DFT results

K4Au2PBi [Amm2] (+1% uniaxial strain along [100]) was studied in HSE06 hybrid DFT, where its longest K bond length in the first coordination shell equals 4.181 angstrom and its mean strain normal to the load axis equals -0.272 %.
Within HSE06 hybrid DFT, K2SnAs2 [Ibam] (-1.6% uniaxial strain along [010]) is found to have a longest K bond length in the first coordination shell of 4.144 angstrom and a mean strain normal to the load axis of 0.523 %.
Within HSE06 hybrid DFT, K2Ga2As3 [P21/c] (+1.5% uniaxial strain along [100]) is found to have a longest K bond length in the first coordination shell of 3.734 angstrom and a mean strain normal to the load axis of -0.282 %.
KNaPuCl6 [Cm] (+2% biaxial strain in the (001) plane) was studied in DFT (PBEsol), where its longest K bond length in the first coordination shell equals 3.185 angstrom and its lattice strain perpendicular to the (001) planes equals -1.583 %.
RbKOsO2F4 [Cm] (at 12 GPa) was studied in HSE06 hybrid DFT, where its longest K bond length in the first coordination shell equals 2.978 angstrom and its change in cell volume equals -21.01 %.
KLiZn3O4 [Cm] (+0.5% biaxial strain in the (001) plane) was studied in r2SCAN meta-GGA, where its longest K bond length in the first coordination shell equals 2.994 angstrom and its lattice strain perpendicular to the (001) planes equals -0.627 %.
Within HSE06 hybrid DFT, K4AuCuAsP [Cm] (at 2 GPa) is found to have a longest K bond length in the first coordination shell of 4.050 angstrom and a change in cell volume of -7.056 %.
Within r2SCAN meta-GGA, RbKAg2Cl6 [P-1] (at 8 GPa) (remark: doubtful: two programs disagree under PBEsol) is found to have a longest K bond length in the first coordination shell of 3.503 angstrom.